First-principles data

## CuZnBi in Cmcm
vdW-DF2 results
density of states within about 0.2 eV of the Fermi level: 0.335 states/eV per atom

## WMo2S6 in Cm, sheet, 1 layer
PBEsol+DMFT results
largest lasting moment of a d shell in the paramagnet: 0.000 μB
largest instantaneous moment of a d shell: 1.722 μB

## PtZrHfS₆ in P3m1, neutral V_S (site 6 of 6), 36-atom cell, from the pure elements
rVV10 results
formation energy: 3.9 eV

## Zn₂Cu₇ in P-62m, neutral V_Cu (11-fold site), 27-atom cell
r²SCAN results
density of states within about 0.4 eV of the Fermi level: 0.286 states/eV per atom